{"compound": "TaV2Si6", "space_group": "C222", "system": "Hf substituting for Ta, 1 in 4", "method": "PET-OMAD-S (machine-learned potential)", "substitution energy [eV]": 0.3}
{"compound": "Zn2Ag2CaBa", "space_group": "C2/m", "system": "calcium-site magnesium, 1-in-4 replacement", "method": "MACE-MPA-0 (machine-learned potential)", "substitution energy [eV]": 0.5}
{"compound": "orthorhombic MgGeN2", "space_group": "Pna21", "system": "Sn substituting for Ge, 1 in 8", "method": "GGA-PBEsol", "substitution energy [eV]": 1.2}
{"compound": "TaC", "space_group": "I4/mmm", "system": "B substituting for C, under -1.6% of biaxial strain in the (001) plane, 1 in 16", "method": "GGA-PBEsol", "remark": "doubtful", "substitution energy [eV]": 0.3}
{"compound": "Rh3W", "space_group": "P6_3/mmc", "system": "rhodium-site ruthenium, 1-in-18 replacement", "method": "PET-OMat-S (machine-learned potential)", "substitution energy [eV]": 0.2}
{"compound": "TiZrTe4", "space_group": "P2/m", "system": "titanium-site copper, 1-in-4 replacement", "method": "DFT-LDA", "remark": "doubtful: it includes the strain energy of another functional's geometry", "substitution energy [eV]": 3.2}
{"compound": "Al2C", "space_group": "P-3m1", "system": "aluminum-site lead, 1-in-18 replacement", "method": "GGA-PBEsol", "substitution energy [eV]": 2.8}
{"compound": "SnPb3SSe3", "space_group": "Pmm2", "system": "selenium-site phosphorus (site 2 of 3), 1-in-12 replacement", "method": "DFT-LDA", "remark": "doubtful: it includes the strain energy of another functional's geometry", "substitution energy [eV]": 1.1}
{"compound": "Al3Zn", "space_group": "C2/m", "system": "zinc-site gallium, 1-in-9 replacement", "method": "GGA-PBEsol", "substitution energy [eV]": 0.0}
{"compound": "AlCrIn2O6", "space_group": "R3", "system": "aluminum-site silicon, 1-in-4 replacement", "method": "GGA-PBEsol", "substitution energy [eV]": 2.1}
{"compound": "Al5Co2Hf", "space_group": "I4/mmm", "system": "cobalt-site platinum, 1-in-8 replacement", "method": "r2SCAN+rVV10", "remark": "doubtful: it includes the strain energy of another functional's geometry", "substitution energy [eV]": -1.0}
{"compound": "CuIrCa2N", "space_group": "P4/mmm", "system": "iridium-site antimony, 1-in-6 replacement", "method": "r2SCAN+SOC", "remark": "doubtful: it includes the strain energy of another functional's geometry", "substitution energy [eV]": 1.7}
{"compound": "Ga5InSb6", "space_group": "P-4m2", "system": "gallium-site aluminum (site 3 of 3), 1-in-10 replacement", "method": "PET-OMAD-S (machine-learned potential)", "substitution energy [eV]": 0.0}
{"compound": "AlGa2InP4", "space_group": "Pm", "system": "indium-site lead, 1-in-4 replacement", "method": "PET-MAD-S 1.6 (machine-learned potential)", "substitution energy [eV]": 1.5}
{"compound": "MnCo2Sn", "space_group": "Fm-3m", "system": "Cu substituting for Co, 1 in 16", "method": "PET-OMat-S (machine-learned potential)", "substitution energy [eV]": 0.5}
{"compound": "Al2IrLa", "space_group": "R3m", "system": "aluminum-site nickel (site 2 of 2), 1-in-16 replacement", "method": "MACE-MPA-0 (machine-learned potential)", "substitution energy [eV]": 0.2}
{"compound": "trirutile-type Bi2MgO6", "system": "bismuth-site rhenium, 1-in-8 replacement", "method": "HSE", "remark": "doubtful: it includes the strain energy of another functional's geometry", "substitution energy [eV]": -3.5}
{"compound": "Ni4RhNb", "space_group": "F-43m", "system": "niobium-site tantalum, 1-in-4 replacement", "method": "SevenNet-0 (machine-learned potential)", "substitution energy [eV]": -0.3}
{"compound": "Zr3GeO8", "space_group": "I-42m", "system": "germanium-site lead, 1-in-4 replacement", "method": "HSE", "substitution energy [eV]": 4.0}
{"compound": "cubic quadruple perovskite Mn7LaO12", "system": "manganese-site tin (4-fold site), 1-in-14 replacement", "method": "HSE", "remark": "doubtful: it includes the strain energy of another functional's geometry", "substitution energy [eV]": 1.6}
{"compound": "Ga6Y2La", "space_group": "P-31m", "system": "gallium-site tin, 1-in-18 replacement", "method": "HSE", "substitution energy [eV]": 0.3}
{"compound": "HfIrPtNi", "space_group": "Pmmm", "system": "Fe substituting for Pt, 1 in 8", "method": "r²SCAN", "substitution energy [eV]": 1.4}
{"compound": "Ba2As", "space_group": "Pnma", "system": "arsenic-site silicon, 1-in-8 replacement", "method": "HSE", "substitution energy [eV]": 1.7}
{"compound": "GaPt3Sc4", "space_group": "R-3m", "system": "gallium-site silicon, 1-in-4 replacement", "method": "PET-OMat-S (machine-learned potential)", "substitution energy [eV]": 0.1}
{"compound": "Zn4Be2SeTe5", "space_group": "Cm", "system": "zinc-site aluminum (site 4 of 4), 1-in-12 replacement", "method": "rev-vdW-DF2", "remark": "doubtful: it includes the strain energy of another functional's geometry", "substitution energy [eV]": 1.1}
{"compound": "TiHf5N6", "space_group": "P-6m2", "system": "titanium-site zirconium, 1-in-4 replacement", "method": "GGA-PBEsol", "substitution energy [eV]": -0.4}
{"compound": "In4SnMgS8", "space_group": "R3m", "system": "indium-site mercury (6-fold site), 1-in-8 replacement", "method": "AM05", "remark": "doubtful: it includes the strain energy of another functional's geometry", "substitution energy [eV]": 0.7}
{"compound": "Al8C3N4", "space_group": "R-3m", "system": "aluminum-site manganese (next to 1 C and 3 N), 1-in-24 replacement", "method": "PET-OMat-S (machine-learned potential)", "substitution energy [eV]": 2.4}
{"compound": "hexagonal lanthanum oxide", "system": "oxygen-site silicon (6-fold site), 1-in-18 replacement", "method": "HSE", "substitution energy [eV]": 8.7}
{"compound": "InAl3P3Sb", "space_group": "R3m", "system": "Mg substituting for Al (next to 4 P), 1 in 12", "method": "r²SCAN", "substitution energy [eV]": 0.2}
{"compound": "2H-NbS2", "space_group": "P63/mmc", "system": "Se substituting for Nb, 1 in 8", "method": "rVV10", "substitution energy [eV]": 4.5}
{"compound": "Pb5HgTe6", "space_group": "C2/m", "system": "Br substituting for Te (site 1 of 2), 1 in 24", "method": "GGA-PBEsol", "remark": "doubtful", "substitution energy [eV]": -1.0}